Simulation summary

crystal, symmetry, case, method, remark, result, lab value
orthorhombic RaSrWO₅, Pnma, -, DFT-r2SCAN, -, volume 14.9 Å³/atom, -
orthorhombic YAgS₂, Pnma, -, DFT-r2SCAN, -, bulk modulus 61 GPa, -
cubic LiHf₃N₄, Pm3̄m, (100) surface, DFT-r2SCAN, -, surface energy 1.49 J/m2, -
hexagonal Li₆Ca₂Ir₆As₇, P6̄, -, r2SCAN+rVV10, -, shear modulus 52 GPa; Young's modulus 135 GPa, -
orthorhombic copper difluoride (CuF₂), Pnnm, -, r2SCAN+rVV10, -, shear modulus 24 GPa; Young's modulus 64 GPa, -
HfTiO4, I41/amd, -, DFT-HSE06, -, calculated band gap 5.30 eV, "HfTiO4 (orthorhombic, Pbcn): optical gap 3.42 eV (film, annealed, indirect allowed transition, XPS Hf:Ti 0.38:0.62, optical absorption)"
trigonal SrTi₄Zn, P3̄m1, -, r2SCAN+rVV10, the magnetic order is undecided, largest atomic moment 0.11 μB; magnetisation 0.02 T; size of the spin polarisation at Fermi level 7 %, -
trigonal CuZr₃S₆, P31m, -, DFT-r2SCAN, -, density 4.17 g/cm³; energy above competing phases 33 meV/atom; cohesive energy 5.46 eV/atom; states at Fermi level 0.41 per eV per atom, -
orthorhombic LiUO₃Cl, Imma, -, r2SCAN+rVV10, -, formation energy -2.82 eV/atom, -
orthorhombic TaNb₁₁Si₁₁B, Imm2, -, DFT-r2SCAN, -, density 7.02 g/cm³; energy above competing phases 75 meV/atom; cohesive energy 6.26 eV/atom; states at Fermi level 0.48 per eV per atom, -
hexagonal neodymium trihydroxide, -, -, DFT-r2SCAN, -, shear modulus 25 GPa; Young's modulus 67 GPa, -
monoclinic Ag₂S₃, C2/c, -, r2SCAN+rVV10, -, volume 19.3 Å³/atom, -
tetragonal diplatinum silicide (Pt₂Si), I4/mmm, (101) surface, the study of adsorption in BEEF-vdW (on RPBE's structures), -, spread of the adsorption energy of C over BEEF-vdW's ensemble 0.30 eV; spread of the adsorption energy of CH3 over BEEF-vdW's ensemble 0.20 eV; spread of the adsorption energy of C less that of CH3 over BEEF-vdW's ensemble 0.24 eV, -
cubic SrCo₇F₁₆, Fm3̄m, -, r2SCAN+U, -, bulk modulus 127 GPa, -
tetragonal Sc₃SbTe, P4/nmm, -, "a learned potential, on slabs that it relaxed and DFT didn't", -, "mean surface energy of the equilibrium shape, from slabs that a learned potential relaxed and DFT didn't 0.72 J/m²; share of the equilibrium shape on its main form of face, from slabs that a learned potential relaxed and DFT didn't 51 %; flatness of the equilibrium shape, from slabs that a learned potential relaxed and DFT didn't 2.12; elongation of the equilibrium shape, from slabs that a learned potential relaxed and DFT didn't 1; sphericity of the equilibrium shape, from slabs that a learned potential relaxed and DFT didn't 0.81", -
zincblende zinc monoselenide, F4̄3m, -, r2SCAN+rVV10, -, net magnetic moment 0.00 μB/atom, -
orthorhombic RhAuSn₂, Pmma, -, DFT-r2SCAN, -, shear modulus 39 GPa; Young's modulus 104 GPa, -
hexagonal CoRh₃, P6₃/mmc, -, DFT-r2SCAN, -, formation energy 0.00 eV/atom, -
hexagonal potassium octafluorotantalate(V) (K₃TaF₈), P6₃mc, -, r2SCAN+rVV10, -, calculated band gap 4.31 eV, -
InCrNbO7, R-3, -, r2SCAN+rVV10, -, bulk modulus 47 GPa, -
hexagonal Ti₄S₅, P6₃/mmc, -, r2SCAN+rVV10, the magnetic order is undecided, net magnetic moment 0.00 μB/atom, -
tetragonal Ca₂Ni₁₄B, P4₂/mnm, -, DFT-r2SCAN, -, largest atomic moment 0.77 μB; magnetisation 0.35 T; size of the spin polarisation at Fermi level 60 %; lead of parallel spins over the best other order 15 meV per magnetic atom, -
trigonal BaBe₂(PO₄)₂, P3̄, -, DFT-r2SCAN, -, volume 12.7 Å³/atom, -
Ta2Fe3GaAs, R3m, "(11-20) surface, no spin", DFT-r2SCAN, -, work function 4.39 eV, -